## orthorhombic SrLuAgSe3 in No. 63
PBEsol results
elastic Debye temperature: 202.2 K
hole mass (harmonic mean over directions): 0.342 m_e